Computed values

r2SCAN meta-GGA predicts that InGa2Al2Sb5 (Imm2) has a ΔHf of -0.24 eV/atom.

rev-vdW-DF2 gives Cu2ThSr2S5 (C2/m, no. 12) a ΔHf of -1.68 eV/atom.

DFT (PBEsol) gives Ag2SiTeO6 (R3, no. 146) a ΔHf of -1.22 eV/atom.

r2SCAN meta-GGA gives AlInSc2C (P4/mmm, no. 123) a ΔHf of -0.62 eV/atom.

optB86b-vdW gives Zr2ZnGa (P4/mmm) (remark: doubtful: it includes the strain energy of another functional's geometry) a ΔHf of -0.42 eV/atom.

r2SCAN+SOC predicts that GaPdLa (Imm2, no. 44) has a ΔHf of -0.89 eV/atom.

MACE-MPA-0 (machine-learned potential) gives ZnP2 (P6_3/mmc, no. 194) a ΔHf of 0.11 eV/atom. As measured, ZnP2 (phase not stated) has a formation enthalpy of -101.7 kJ/mol (298 K).

DFT-LDA gives Cd3LiCsO4 (Cm, no. 8) (remark: doubtful: it includes the strain energy of another functional's geometry) a ΔHf of -1.44 eV/atom.